GaCl3 adsorption on Si(100)-2×1 with a single H on each atom of every dimer, coverage 0.85 per nm², reacted: 1 of its Cl on 1 Si, its Ga on 1 Si, inserted into a surface bond, and in the surface 1 Si-Si bond opened
functional: r²SCAN+rVV10
remark: not checked against measurements; counts from the monomer, though the vapour can be largely dimers; other products may be lower
E_ads for reactive adsorption from the gas phase (negative if exothermic): -0.78 eV

GeCl4 adsorbed on Si0.5Ge0.5(100)-(2×1), with one H on each dimer atom, coverage 0.82 per nm², reacted: split into GeCl3 (on Ge) and Cl (on Si), 1 Ge-Cl bond opened
functional: ωB97M-V//r²SCAN+rVV10
remark: not checked against measurements; one random arrangement of the alloy; other products may be lower
E_ads for reactive adsorption from the gas phase (negative if exothermic): -1.09 eV

HF adsorbed on AlN(0001) with OH on 3/4 of the top Al atoms and H2O on the remaining 1/4, coverage 1.00 per nm², reacted: split into F (unbound) and H (on O), 1 F-H bond opened
functional: RPBE-D3//r²SCAN+rVV10
remark: not checked against measurements; the slab has an unscreened polarization field; the surface is metastable, as it has a lower form; other products may be lower
E_ads for reactive adsorption from the gas phase (negative if exothermic): -0.74 eV

atomic O adsorbed on 4H-SiC(0001), with one H on each top Si atom, coverage 1.02 per nm², reacted: OH (with H from the surface, on Si)
functional: r²SCAN+rVV10
remark: not checked against measurements; other products may be lower
E_ads for reactive adsorption from the gas phase (negative if exothermic): -6.29 eV

acetic acid adsorbed on bare bixbyite In2O3(111), coverage 0.56 per nm², reacted: split into C2H3O2 (on In) and H (on O), 1 O-H bond opened
functional: ωB97M-V//r²SCAN+rVV10
remark: other products may be lower
E_ads for reactive adsorption from the gas phase (negative if exothermic): -2.82 eV

TiBr4 on p(2×2)-O/Ru(0001), 0.25 ML O in hcp hollows, coverage 0.99 per nm², reacted: split into TiBr3 (on O and Ru) and Br (on Ru), 1 Br-Ti bond opened
functional: rev-vdW-DF2
remark: not checked against measurements; other products may be lower
E_ads for reactive adsorption from the gas phase (negative if exothermic): -3.21 eV

HCl adsorbed on fluorinated monoclinic ZrO2(001), with 7.5 bridging F per nm², coverage 0.93 per nm², reacted: split into Cl (on Zr) and H (on O), 1 Cl-H bond opened
functional: RPBE-D3//r²SCAN+rVV10
remark: not checked against measurements
E_ads for reactive adsorption from the gas phase (negative if exothermic): -0.92 eV

acetylacetone (enol) adsorbed on amorphous SiO2 with 4.1 Si-CH3 per nm², coverage 0.69 per nm², reacted: C6H11O2 (with CH3 from the surface, on Si), 1 O-H bond opened and 1 C-C and 1 O-H bonds formed
functional: r²SCAN+rVV10
remark: not checked against measurements; one small patch, and a learned potential made the glass; other products may be lower
E_ads for reactive adsorption from the gas phase (negative if exothermic): -1.43 eV

adsorbed SiF4 on clean anatase-TiO2(101), coverage 0.86 per nm², reacted: split into SiF3 (on O and Ti) and F (on Ti), 1 Si-F bond opened
functional: r²SCAN+rVV10
remark: not checked against measurements; other products may be lower
E_ads for reactive adsorption from the gas phase (negative if exothermic): -1.29 eV

SiCl2 adsorbed on bare Mo(110), coverage 0.89 per nm², reacted: split into Si (on Mo) and 2 × Cl (on Mo), 2 Si-Cl bonds opened
functional: vdW-DF2
remark: the same calculation in r2SCAN+rVV10 missed its lab check; other products may be lower
E_ads for reactive adsorption from the gas phase (negative if exothermic): -4.10 eV

HCl adsorbed on GaN(0001) with NH2 on 3/4 of the top Ga atoms and NH3 on the remaining 1/4, coverage 0.95 per nm², reacted: split into Cl (unbound) and H (on N), 1 Cl-H bond opened
functional: r²SCAN+rVV10
remark: not checked against measurements; the slab has an unscreened polarization field; other products may be lower
E_ads for reactive adsorption from the gas phase (negative if exothermic): -1.18 eV

clean W(110) surface with adsorbed CH3CO2H, coverage 0.88 per nm², reacted: split into C2H4O (on W) and O (on W), 1 C-O bond opened
functional: r²SCAN+rVV10
remark: this method missed its lab check; other products may be lower
E_ads for reactive adsorption from the gas phase (negative if exothermic): -3.25 eV

XeF2(ads) on a-Al2O3, OH site density 7.2 /nm², coverage 0.90 per nm², reacted: split into Xe (unbound) and 2 × F (on Al), 2 Xe-F bonds opened
functional: rev-vdW-DF2//r²SCAN+rVV10
remark: not checked against measurements; one small patch, and a learned potential made the glass; the surface is metastable, as it has a lower form; other products may be lower
E_ads for reactive adsorption from the gas phase (negative if exothermic): -1.65 eV

NF3 on the hydroxylated (-111) facet of monoclinic-phase HfO2 bearing both terminal (2.3 nm⁻²) and bridging (2.3 nm⁻²) OH, coverage 0.76 per nm², reacted: split into NF (on O) and 2 × F (on Hf), 2 F-N bonds opened
functional: rev-vdW-DF2//r²SCAN+rVV10
remark: not checked against measurements; other products may be lower
E_ads for reactive adsorption from the gas phase (negative if exothermic): -4.03 eV

H2O2 adsorbed on bare RuAl(110), coverage 1.00 per nm², reacted: split into 2 × OH (on Al and Ru), 1 O-O bond opened
functional: RPBE
remark: the same calculation in r2SCAN+rVV10 missed its lab check; other products may be lower
E_ads for reactive adsorption from the gas phase (negative if exothermic): -4.04 eV

Hf(NEtMe)4 adsorbed on amorphous InGaZnO4 with 6.9 OH per nm², coverage 0.43 per nm², reacted: HfC12H33N4 (with H from the surface, on Ga and O)
functional: HSE06-D3//r²SCAN+rVV10
remark: not checked against measurements; one small patch, and a learned potential made the glass; the surface is metastable, as it has a lower form; other products may be lower
E_ads for reactive adsorption from the gas phase (negative if exothermic): -3.56 eV